First-principles data

Q: What does DFT-r2SCAN give for SrLa2AlThN3 (I4mm)?
A: The formation energy is -1.24 eV per atom.

Q: What does DFT-r2SCAN give for the (113) surface of Mg12Zn7Al2 (Cmmm)?
A: The surface energy is 0.81 J/m².

Task: estimate the DFT-HSE06 result for GaOF (Pnma).
Answer: theoretical least direct gap 5.07 eV

Q: What does DFT-r2SCAN give for a (130)-oriented Sc2BaTeSe3 surface (Cmcm)?
A: The ionization energy is 4.84 eV.

Q: What does DFT-r2SCAN give for TiHf7O16 (P1)?
A: The shear modulus is 102 GPa and the Young's modulus is 252 GPa.

Q: What does optB86b-vdW give for Ge2Sb (R-3m) (spin-unpolarized)?
A: The formation energy is 0.08 eV per atom.

Q: What does r2SCAN+rVV10 give for Ca6MgRh2 (Immm)?
A: The elongation of the equilibrium shape is 1.18, the flatness of the equilibrium shape is 1.01, the share of the equilibrium shape on its main form of face is 23 %, the mean surface energy of the equilibrium shape is 0.72 J/m², the formation energy of a 5 nm particle is -0.077 eV per atom and the sphericity of the equilibrium shape is 0.96.

Q: What does DFT-r2SCAN give for LuThGe2 (Cmcm)?
A: The formation energy is -0.86 eV per atom.

Q: What does DFT-r2SCAN give for WHfCu6Te4Se4 (F-43m)?
A: The formation energy is -0.41 eV per atom.

Q: What does a hydrogen-like model (on r2SCAN+rVV10's band mass) give for a lanthanum atom occupying a magnesium lattice site in InMg2AgS4 (I-42m) (remark: a hydrogen-like estimate)?
A: The La's donor level below the conduction-band bottom, by HSE06 is 0.06 eV and the defect's deepest level by HSE06, from the nearer band edge is 0.06 eV.

Task: estimate the DFT-r2SCAN result for ZnAgYF6 (P3).
Answer: volume 11.9 Å³ per atom

Q: What does DFT-r2SCAN give for ThLa3O5N (P21/m)?
A: The density is 7.48 g/cm³ and the cohesive energy is 7.06 eV/atom.

Task: estimate the DFT-r2SCAN result for Ac2O2Te (I4/mmm).
Answer: formation energy -3.28 eV per atom

Q: What does evGW0 give for Ge3I4Br2 (Fdd2)?
A: The theoretical band gap is 3.23 eV.

Q: What does DFT-r2SCAN give for a (10-10)-oriented WV2 surface (P-3m1)?
A: The surface energy is 3.14 J/m².

Q: What does DFT-HSE06 give for InBrF2 (P3221)?
A: The theoretical band gap is 2.98 eV.

Q: What does DFT-r2SCAN give for Si5O4N4 (Pmc21)?
A: The formation energy is -2.10 eV per atom.

Task: estimate the DFT-r2SCAN result for Nb15Mn16Si (Fm-3m).
Answer: magnetic moment 0.00 μB per atom

Q: What does r2SCAN+rVV10 give for a (11-20)-oriented 6H-BN surface?
A: The surface energy is 3.10 J/m².

Task: estimate the r2SCAN+rVV10 result for Pt8Te (P-3m1).
Answer: volume 18.2 Å³ per atom

Q: What does DFT-HSE06 give for AuSc15O40Se8 (P1)?
A: The theoretical band gap with spin-orbit coupling is 3.79 eV.

Q: What does DFT-HSE06 give for Ag2O (Ibam)?
A: The theoretical least direct gap is 1.23 eV and the theoretical band gap with spin-orbit coupling is 0.91 eV.
In experiments on Ag2O (Pn-3m), the band gap is 1.2 eV (approximate value) and the band gap is 1.2 eV.

Task: estimate the DFT-r2SCAN result for IrYSe3 (Pnma).
Answer: theoretical least direct gap 1.01 eV and theoretical band gap with spin-orbit coupling 0.98 eV

Task: estimate the r2SCAN+D4 result for Ge2Sb2Se5 (P-3m1).
Answer: density 5.78 g/cm³ and energy above competing phases 45 meV/atom